First-principles data

Within RPBE//r²SCAN+rVV10, the etch reaction CaF2(s) + HNMe2(g) → CaF(NMe2)(g) + HF(g) of CaF<sub>2</sub> bulk phase [Fm-3m] (remark: only r2SCAN+rVV10 has a lab check's verdict) is found to have an overall reaction energy per atom removed of 4.86 eV.
Within DFT-HSE06, W replacing Ga (WGa) in IGZO [P2/m] (Ga and Zn ordered in rows, charge +1, spin 1, about Cs symmetry, nucleus: O with 1 Ga at 1.92 Å, 1 W at 1.93 Å and 1 Zn at 2.04 Å, 1.93 Å from the atom with the most spin, mean of 2 alike) is found to have an isotropic ¹⁷O hyperfine coupling a of -1.47 MHz, an axial ¹⁷O hyperfine coupling b (A∥ = a + 2b) of -5.73 MHz, a quadrupole coupling eQVzz/h of ¹⁷O of 5.48 MHz, a field-gradient asymmetry η of 0.32, a net spin on the atom (in its Voronoi cell) of 0.087 electrons and a net p spin on the atom (in its PAW sphere) of 0.031 electrons.
a Si dangling bond (backed by two Si and one O) near the interface of SiO2 on Si(001) (1.2 Å into the Si from interface 1, total charge 0, reaction: Si-Cl + H2O → Si-OH + HCl) was studied in RPBE + transition-state theory with a kT/h prefactor (remark: one path at one site in one model; an end point may not be fully relaxed; not checked against measurements), where its log10 of the zero-point-corrected forward rate per second (at 125 °C) equals -5.8 and its log10 of the zero-point-corrected forward rate per second (at 400 °C) equals 2.1.
Within DFT-r2SCAN, sulfur-doped AlP (F-43m) with a dopant concentration of 3.8×10²⁰ atoms/cm³ (1.56% of the phosphorus replaced) (neutral dopants in a periodic supercell, undoped r2SCAN lattice parameters) (remark: the same calculation in HSE06 missed its lab check) is found to have a change from spin-orbit coupling in the optical effective mass (undoped host with as many electrons in rigid bands) of 0.0 %.
The W–H complex (W<sub>Hf</sub>–H<sub>i</sub>) in HZO [Pc] (polar orthorhombic phase, Hf and Zr in alternate (001) planes, charge -1, spin 1, about C1 symmetry, nucleus: O with 2 Zr at 2.01 to 2.14 Å, 1 W at 2.05 Å and 1 H at 2.30 Å, 2.05 Å from the atom with the most spin) was studied in DD-PBE0 on HSE06 geometries (remark: the sign means little, as η is near 1), where its quadrupole coupling eQVzz/h of ¹⁷O equals 2.40 MHz.
Within PBEsol on HSE06 geometries, the Au–Mn complex (Au<sub>Si</sub>–Mn<sub>i</sub>) in silicon-I (charge -1, spin 5/2, about C3v symmetry, nucleus: Mn with 9 Si at 2.50 to 2.76 Å and 1 Au at 2.52 Å, part of the defect and with the most spin) (remark: not checked against measurements; not a gapped ground state in this method; sensitive to the k-mesh) is found to have a quadrupole coupling eQVzz/h of ⁵⁵Mn of -31.4 MHz.
SiCl<sub>4</sub>(ads) → SiCl<sub>3</sub>(ads) + Cl(ads) on Mo<sub>3</sub>Si(110) (Si termination, C precoverage 8.9 nm⁻²) (in-plane cell area 1.35 nm²) was studied in harmonic transition-state theory on r²SCAN+rVV10//rev-vdW-DF2 (remark: the same calculation in rev-vdW-DF2 missed its lab check on clean surfaces' barriers; the surface itself rearranges; may include a further rebuilding of the surface; a lower path may have been missed), where its log10 of the forward rate constant in s⁻¹ (200 °C) equals 5.6, its log10 of the forward rate constant in s⁻¹ (300 °C) equals 6.8, its log10 of the forward rate constant in s⁻¹ (400 °C) equals 7.6 and its log10 of the reaction probability per collision from the gas (300 °C, if the layer doesn't block it) equals -5.0.
Within DD-r²SCAN, the Hf–vacancy complex (HfSi–VN) in beta-silicon nitride (N site, CN = 3 (Si), d<sub>avg</sub> = 1.74 Å, M = 1 μB (q = -2), 0 μB (q = -3)) (remark: such barriers missed their lab check, and real ones can be far lower) is found to have a classical capture barrier from the configuration-coordinate curves (electron capture at charge -2) of 0.00 eV and a Marcus capture barrier (electron capture at charge -2) of 0.01 eV.
Within LC-ωPBE-D3(BJ)/SMD//B3LYP-D4, the aqueous oxidation of the Si-H bond of Si(SiH3)(OH)2-H (a cluster model of silicon) by peracetic acid with HF (3 further explicit waters, etchant at 1 mol/L, its parts already together, multistep oxidation) (remark: this method missed its lab check) is found to have a Gibbs energy barrier at 25 °C (largest rise from the reactants or any minimum reached first) of 116.4 kJ/mol and a log10 of the Eyring rate per bond in s⁻¹ (25 °C, 1 mol/L of preassociated etchant) of -7.6.
Within DLPNO-CCSD(T)/CBS//B3LYP-D4 plus ωB97M-V/SMD solvation, the breaking of the Ge-Si bond in a cluster model of SiGe, GeH<sub>2</sub>(SiH<sub>3</sub>)-SiH<sub>3</sub>, on reaction with OH⁻ in the aqueous phase (microsolvated with 1 extra H2O, 1 mol·L⁻¹ etchant, adduct-free direct route) (remark: this method missed its lab check; the change with temperature is unreliable; with so few waters the barrier may be far off; ωB97M-V's barriers for Ge and SiGe are far above those from measured etch rates) is found to have a log10 of the Eyring rate per bond in s⁻¹ (80 °C, 1 mol/L of etchant) of -3.3.
Within r²SCAN + T-matrix, substitutional Bi (BiGe) in diamond-cubic germanium (defect charge of +1) (remark: not checked against measurements) is found to have a lowest resonant phonon-scattering frequency (sharp or broad, from the scattering phase shifts) of 1.7 THz.
Within RPBE//rev-vdW-DF2, the reaction NiCp(NO)* → Ni(NO)* + (Cp)* on Ni-terminated δ-Ni2Si(100) (axes b < a < c) (remark: an adsorbate's ring lies on the surface, and has nearly left its metal) is found to have an activation barrier from the adsorbed reactant of 1.00 eV.